{"formula": "bare Co(0001)", "case": "surface Co atom (bonded to 9 Co, and to Cl of the adsorbate; 0.1 Å above the adsorbate-free surface's top heavy atom; one of 2 alike) beside intact adsorbed MoO2Cl2, coverage 1.19 per nm²", "xc": "r2SCAN ΔSCF on r2SCAN+rVV10 geometries", "remark": "its lab check passed, but had no case like this; partly dissociated, with a bond stretched by over 18%; at best metastable, as a reacted form is lower; about the mean of a spin-split line", "core-level Co 2p3/2 binding-energy shift (relative to the substrate's own line) [eV]": -0.17, "initial-state part of the Co 2p3/2 shift (relative to the substrate's own line) [eV]": -0.21, "final-state (screening) part of the Co 2p3/2 shift (relative to the substrate's own line) [eV]": 0.04}
{"formula": "bare CoSi2(111) slab whose topmost trilayer is Si–Co–Si", "case": "surface Co atom (bonded to 7 Si, and to C of the adsorbate; 0.3 Å below the adsorbate-free surface's top heavy atom) beside reacted Mo(CO)6 (split into C5MoO5 (on Co and Si) and CO (on Co)), coverage 0.91 per nm²", "xc": "r2SCAN ΔSCF on r2SCAN+rVV10 geometries", "remark": "its lab check passed, but had no case like this; other products may be lower", "core-level Co 2p3/2 binding-energy shift (relative to the substrate's own line) [eV]": 0.54, "initial-state part of the Co 2p3/2 shift (relative to the substrate's own line) [eV]": 0.63, "final-state (screening) part of the Co 2p3/2 shift (relative to the substrate's own line) [eV]": -0.09}